Simulation summary

An O atom (bonded to 4 Zn; 3.85 Å from the defect) at interstitial H (charge -1; as a hydroxyl; nearest metals In at 2.3 Å, Zn at 2.4 Å, Zn at 2.6 Å, In at 2.7 Å and Zn at 2.7 Å) in amorphous oxide of In and Zn in the atomic ratio 1:3 was studied in HSE06 on r2SCAN geometries (remark: such values missed their lab check; a learned potential made the glass; it may ionize in a larger cell; metals trap two of the electrons, and in HSE06 such forms are almost never as stable as charge +1), where its ¹⁷O quadrupole coupling constant (C_Q) equals -2.27 MHz.
Within r2SCAN with semicore states, an O atom (bonded to 1 In and 2 Ga at 1.86 to 2.16 Å) (the lower in coupling of 2 such) in amorphous In-Ga-Zn-O (In:Ga:Zn = 1:2:1) (defect-free, melt-quenched sample 4) (remark: such values missed their lab check; a learned potential made the glass) is found to have a ¹⁷O quadrupole coupling constant (C_Q) of 5.79 MHz.
Within HSE06 on r2SCAN geometries, an O atom (bonded to 2 In and 2 Zn; 2.62 Å from the defect) at an O vacancy holding two H (charge +2; as one H on metal and a hydroxyl; the missing O was bonded to 2 In and 1 Ga; nearest metals Ga at 1.7 Å, In at 2.1 Å, Zn at 3.2 Å, In at 3.3 Å and Zn at 3.4 Å) in amorphous In-Ga-Zn-O (In:Ga:Zn = 5:1:6) (remark: such values missed their lab check; a learned potential made the glass; the sign means little, as η is near 1) is found to have a ¹⁷O quadrupole coupling constant (C_Q) of -2.29 MHz.
Within r²SCAN, an O atom (bonded to 3 In; 3.41 Å from the defect) at interstitial H (charge -1; as H on metal; nearest metals Ga at 1.8 Å, In at 2.0 Å, Zn at 2.3 Å, Ga at 2.9 Å and In at 3.2 Å) in InGaZnO4 with an amorphous structure (remark: such values missed their lab check; a learned potential made the glass; usually not the lowest form at this charge; includes a lasting rearrangement of the glass) is found to have a ¹⁷O quadrupole coupling constant (C_Q) of 4.73 MHz and an EFG asymmetry parameter η of 0.45.
Within HSE06 on r2SCAN geometries, an O atom (bonded to 2 In and 1 Ga; 2.79 Å from the defect) at interstitial H (charge -1; as H on metal; nearest metals Ga at 1.6 Å, Ga at 2.4 Å, In at 2.4 Å, Zn at 2.5 Å and Zn at 3.2 Å) in amorphous In-Ga-Zn-O (In:Ga:Zn = 1:1:2) (remark: such values missed their lab check; a learned potential made the glass; usually not the lowest form at this charge) is found to have a ¹⁷O quadrupole coupling constant (C_Q) of 5.37 MHz.
Within LAK on r2SCAN geometries, an O atom (bonded to 1 In, 1 Ga and 1 Zn; 3.54 Å from the defect) at interstitial H (charge +1; as a hydroxyl; nearest metals Zn at 2.4 Å, In at 2.6 Å, In at 2.7 Å, Zn at 2.8 Å and Ga at 2.9 Å) in amorphous In-Ga-Zn-O (In:Ga:Zn = 2:2:1) (remark: such values missed their lab check; a learned potential made the glass; the sign means little, as η is near 1) is found to have a ¹⁷O quadrupole coupling constant (C_Q) of -4.86 MHz.
An O atom (bonded to 2 In and 2 Zn at 1.94 to 2.14 Å) in amorphous oxide of In and Zn in the atomic ratio 1:1 (defect-free, melt-quenched sample 1) was studied in r²SCAN (remark: such values missed their lab check; a learned potential made the glass), where its ¹⁷O quadrupole coupling constant (C_Q) equals 2.80 MHz and its EFG asymmetry parameter η equals 0.42.
Within r²SCAN, an O atom (bonded to 2 In, 1 Ga and 1 Zn; 2.85 Å from the defect) (the higher in coupling of 2 such) at an O vacancy holding one H (charge -1; as H on metal; the missing O was bonded to 3 In; nearest metals In at 1.8 Å, In at 1.9 Å, In at 2.1 Å, Ga at 3.5 Å and In at 3.7 Å) in amorphous In-Ga-Zn-O (In:Ga:Zn = 3:1:1) (remark: such values missed their lab check; a learned potential made the glass; it may ionize in a larger cell; metals trap two of the electrons, and in HSE06 such forms are almost never as stable as charge +1) is found to have a ¹⁷O quadrupole coupling constant (C_Q) of 3.90 MHz and an EFG asymmetry parameter η of 0.30.
An O atom (bonded to 1 In, 1 Ga and 1 Zn at 1.85 to 2.19 Å) in amorphous In-Ga-Zn-O (In:Ga:Zn = 3:1:2) (defect-free, melt-quenched sample 1) was studied in LAK on r2SCAN geometries (remark: such values missed their lab check; a learned potential made the glass; the sign means little, as η is near 1), where its ¹⁷O quadrupole coupling constant (C_Q) equals -4.31 MHz.
Within HSE06 on r2SCAN geometries, an O atom (of a hydroxyl; neighbours In at 2.09 Å (which has 5 O), In at 2.19 Å (6 O); H at 0.985 Å; 0.98 Å from the defect) at interstitial H (charge +1; as a hydroxyl; nearest metals In at 2.5 Å, In at 2.7 Å, In at 2.7 Å, In at 2.9 Å and Ga at 2.9 Å) in amorphous In-Ga-Zn oxide (In:Ga:Zn = 3:2:1) (remark: such values missed their lab check; a learned potential made the glass; the sign means little, as η is near 1) is found to have a ¹⁷O quadrupole coupling constant (C_Q) of 5.45 MHz and an EFG asymmetry parameter η of 0.79.
An O atom (bonded to 2 In and 1 Ga; 3.71 Å from the defect) at interstitial H (charge -1; as a hydroxyl; nearest metals Ga at 2.4 Å, Ga at 2.5 Å, Ga at 2.5 Å, Ga at 2.8 Å and In at 2.9 Å) in amorphous oxide of In and Ga in the atomic ratio 1:1 was studied in HSE06 on r2SCAN geometries (remark: such values missed their lab check; a learned potential made the glass; it may ionize in a larger cell; metals trap two of the electrons, and in HSE06 such forms are almost never as stable as charge +1; includes a lasting rearrangement of the glass), where its ¹⁷O quadrupole coupling constant (C_Q) equals 5.73 MHz.
An O atom (of a hydroxyl; neighbours Ga at 1.85 Å (which has 4 O), Ga at 1.97 Å (5 O); H at 1.019 Å; 1.02 Å from the defect) at interstitial H (charge -1; as a hydroxyl; nearest metals Ga at 2.5 Å, Ga at 2.5 Å, Ga at 2.7 Å, Ga at 3.0 Å and Ga at 3.1 Å) in amorphous oxide of In and Ga in the atomic ratio 1:5 was studied in HSE06 on r2SCAN geometries (remark: such values missed their lab check; a learned potential made the glass; metals trap two of the electrons, and in HSE06 such forms are almost never as stable as charge +1; includes a lasting rearrangement of the glass), where its ¹⁷O quadrupole coupling constant (C_Q) equals 6.73 MHz and its EFG asymmetry parameter η equals 0.41.
An O atom (neighbours Ga at 1.89 Å (which has 4 O), In at 2.14 Å (5 O), In at 2.24 Å (5 O), In at 2.32 Å (5 O); 2.71 Å from the defect) at interstitial H (charge -1; as H on metal; nearest metals Ga at 1.7 Å, Zn at 2.0 Å, Zn at 2.4 Å, Zn at 2.8 Å and Zn at 3.2 Å) in amorphous In-Ga-Zn oxide (In:Ga:Zn = 2:1:3) was studied in HSE06 on r2SCAN geometries (remark: such values missed their lab check; a learned potential made the glass; usually not the lowest form at this charge; the sign means little, as η is near 1), where its ¹⁷O quadrupole coupling constant (C_Q) equals 1.94 MHz and its EFG asymmetry parameter η equals 0.98.
Within r²SCAN, an O atom (bonded to 1 In, 1 Ga and 1 Zn at 1.81 to 2.13 Å) in amorphous In-Ga-Zn-O (In:Ga:Zn = 2:1:1) (defect-free, melt-quenched sample 6) (remark: such values missed their lab check; a learned potential made the glass) is found to have a ¹⁷O quadrupole coupling constant (C_Q) of 4.01 MHz and an EFG asymmetry parameter η of 0.87.
An O atom (bonded to 1 In, 1 Ga and 1 Zn at 1.83 to 2.11 Å) in amorphous In-Ga-Zn-O (In:Ga:Zn = 4:2:3) (defect-free, melt-quenched sample 6) was studied in r²SCAN (remark: such values missed their lab check; a learned potential made the glass; the sign means little, as η is near 1), where its ¹⁷O quadrupole coupling constant (C_Q) equals 4.55 MHz and its EFG asymmetry parameter η equals 0.93.
Within r²SCAN, an O atom (bonded to 3 Ga; 3.59 Å from the defect) at an O vacancy holding two H (charge 0; as two H on metals; the missing O was bonded to 3 Ga; nearest metals Ga at 1.8 Å, Ga at 1.8 Å, Ga at 2.5 Å, Ga at 3.1 Å and Ga at 3.5 Å) in amorphous Ga2O3 (remark: such values missed their lab check; a learned potential made the glass) is found to have a ¹⁷O quadrupole coupling constant (C_Q) of 5.03 MHz and an EFG asymmetry parameter η of 0.60.
An O atom (bonded to 1 Ga and 3 Zn at 1.90 to 2.13 Å) in amorphous In-Ga-Zn-O (In:Ga:Zn = 2:1:2) (defect-free, melt-quenched sample 3) was studied in r2SCAN with semicore states (remark: such values missed their lab check; a learned potential made the glass), where its ¹⁷O quadrupole coupling constant (C_Q) equals 1.90 MHz.
Within r²SCAN, an O atom (bonded to 4 In; 3.98 Å from the defect) at an O vacancy holding one H (charge -1; as H on metal; the missing O was bonded to 3 In and 1 Ga; nearest metals Ga at 1.3 Å, In at 1.7 Å, In at 2.6 Å, In at 2.6 Å and In at 3.7 Å) in amorphous oxide of In and Ga in the atomic ratio 3:1 (remark: such values missed their lab check; a learned potential made the glass; metals trap two of the electrons, and in HSE06 such forms are almost never as stable as charge +1) is found to have a ¹⁷O quadrupole coupling constant (C_Q) of 1.63 MHz and an EFG asymmetry parameter η of 0.89.
Within LAK on r2SCAN geometries, an O atom (bonded to 1 In, 1 Ga and 1 Zn; 3.33 Å from the defect) at an O vacancy (charge 0; the missing O was bonded to 1 In and 2 Zn; nearest metals Zn at 1.6 Å, Zn at 1.7 Å, In at 1.9 Å, Zn at 3.0 Å and Zn at 3.0 Å) in amorphous In-Ga-Zn-O (In:Ga:Zn = 1:3:6) (remark: such values missed their lab check; a learned potential made the glass) is found to have a ¹⁷O quadrupole coupling constant (C_Q) of 4.81 MHz.
Within r²SCAN, an O atom (bonded to 1 In and 2 Ga; 3.95 Å from the defect) at an O vacancy (charge 0; the missing O was bonded to 1 In, 1 Ga and 1 Zn; nearest metals Ga at 1.4 Å, Zn at 1.6 Å, In at 2.4 Å, Ga at 3.1 Å and In at 3.4 Å) in amorphous In-Ga-Zn-O (In:Ga:Zn = 1:3:2) (remark: such values missed their lab check; a learned potential made the glass) is found to have a ¹⁷O quadrupole coupling constant (C_Q) of 5.62 MHz and an EFG asymmetry parameter η of 0.46.